Ge by PBEsol (remark: doubtful) => directionally averaged linear coefficient of thermal expansion (CTE) at 300 K 5.839 ×10⁻⁶ K⁻¹, heat-capacity-weighted average of the mode Grüneisen parameters at 300 K 0.704 [lab value: linear thermal expansion coefficient 5.8 10⁻⁶/K (p-type), Grüneisen parameter 0.72 (at normal volume (V/V0 = 1))]